trigonal Ca2Au2AsSb (No. 156) by optB88-vdW → lowest q = 0 optical phonon frequency ν_opt (minus sign if imaginary) 49.38 1/cm
tetragonal BiSbO4 (No. 88) by PBEsol → effective mass of electrons 0.74 m_e